Computed values

## orthorhombic TiZr2O6(110) surface in Pbcn, orthorhombic
r2SCAN+rVV10 results
ionisation energy: 6.8 eV

## Ge2TeSe in R-3m, (10-14) surface
r2SCAN results
ionisation energy: 4.5 eV

## monoclinic Sm2GeO8B2(100) surface in C2/c, monoclinic
r2SCAN results
remark: 4f levels left out
ionisation energy: 7.3 eV

## monoclinic ordered CdTe0.5S0.5(010) surface in Cm, monoclinic
r2SCAN+rVV10 results
ionisation energy: 5.8 eV

## orthorhombic InBF4(001) surface in Pnma, orthorhombic
r2SCAN+rVV10 results
ionisation energy: 6.9 eV

## tetragonal AlCd2CuTe4(102) surface in I-42m, tetragonal
r2SCAN+rVV10 results
ionisation energy: 5.1 eV

## trigonal Ir2CaO6(0001) surface in P-31m, trigonal
r2SCAN results
ionisation energy: 5.9 eV

## rhombohedral InNaS2(10-14) surface in R-3m, rhombohedral
r2SCAN+rVV10 results
ionisation energy: 5.6 eV

## orthorhombic Sm2BaSe4(100) surface in Pnma, orthorhombic
r2SCAN+rVV10 results
remark: 4f levels left out
ionisation energy: 4.8 eV

## orthorhombic SnAu2BaS4(011) surface in C222_1, orthorhombic
r2SCAN results
ionisation energy: 5.9 eV

## monoclinic Ge2SiAs3(20-1) surface in C2/m, monoclinic
r2SCAN+rVV10 results
ionisation energy: 5.3 eV

## monoclinic In5As3S3(010) surface in Cm, monoclinic
r2SCAN results
ionisation energy: 5.9 eV

## monoclinic LaSbS3(001) surface in P2_1/c, monoclinic
r2SCAN results
ionisation energy: 5.9 eV

## orthorhombic MgCaSrP2(130) surface in Cmc2_1, orthorhombic
r2SCAN results
ionisation energy: 3.6 eV

## CaGeO3 perovskite in Pnma, (012) surface
r2SCAN results
ionisation energy: 6.8 eV

## trigonal CeLi2P2(0001) surface in P-3m1, trigonal
r2SCAN results
ionisation energy: 3.9 eV